YScPt2 in Pmmn was studied in DFT (r2SCAN), where its calculated band gap equals 0.00 eV.

Within DFT (r2SCAN), LiGd₂N₂ in P4/nmm, tetragonal is found to have an energy of formation of -1.40 eV/atom.